First-principles data

Q: What does PET-MAD give for ZrReBe in Pnma (temperature: 1600)?
A: The mean linear thermal expansion from 300 K to 1600 K in dynamics under a universal potential is 9.1 10⁻⁶/K and the largest less least expansion among the cell's axes, from 300 K to 1600 K, in dynamics under a universal potential is 6.6 10⁻⁶/K.